| Formula | Space group | Theory | Volume-specific absorption cross-section σ_abs/V of a small sphere in H₂O (400–700 nm) [μm²/μm³] | Volume-specific absorption cross-section σ_abs/V of a small sphere in H₂O (700–1350 nm) [μm²/μm³] |
|---|---|---|---|---|
| Y₂PtCu₃Al₄ | P4̄m2 | DFT (r2SCAN) | 27 | 4.4 |
| Mg₆In₅ | Cmmm | DFT (r2SCAN) | 7.5 | 2.5 |
| TiNbN2 | P4/mmm | DFT (r2SCAN) | 45 | 0.98 |
| Ag₅Al₂ | P1̄ | DFT (r2SCAN) | 19 | 2.9 |
| La4C2Se | R-3m | r2SCAN+rVV10 | 18 | 6.4 |
| Hf4AlC2Sb | P-6m2 | DFT (r2SCAN) | 19 | 5.4 |
| Ac₂IrBr | R3̄m | r2SCAN+rVV10 | 13 | 11 |
| BaSrAg₃ | Cmcm | DFT (r2SCAN) | 40 | 7.1 |
| MnNi₂ | Cmcm | DFT (r2SCAN) | 14 | 5.4 |
| V₄Ru₅Cu | P4/mmm | DFT (r2SCAN) | 6.5 | 2.5 |
| Ba₂Mg₄GaSi₃ | P4̄m2 | DFT (r2SCAN) | 12 | 8.4 |
| Y5GeS4 | I4/m | DFT (r2SCAN) | 20 | 25 |
| CaCu₅ | R32 | DFT (r2SCAN) | 21 | 4.8 |
| MgNb₂Co₂ | P4/mbm | DFT (r2SCAN) | 9.0 | 3.5 |
| La₂PtTe | R3̄m | r2SCAN+rVV10 | 9.2 | 13 |
| CsTl₂TeSe | P2₁/m | r2SCAN+rVV10 | 10 | 6.1 |